Compound & System & Method & d(Sn–Cl) of the breaking bond [Å] & Order of the breaking tin-chlorine bond from Mayer analysis & Breaking-bond distance r(H–H) [Å] & Mayer BO (H-H, breaking) & d(Sn–H) of the forming bond [Å] & Mayer bond order of the forming Sn-H bond \\
\hline
gas-phase protonolysis TS for SnH$_3$Cl + H$_2$ → SnH$_4$ + HCl & singlet-state reaction & ωB97X-D3(BJ) & 2.79 & 0.44 & 0.93 & 0.47 & 1.96 & 0.40 \\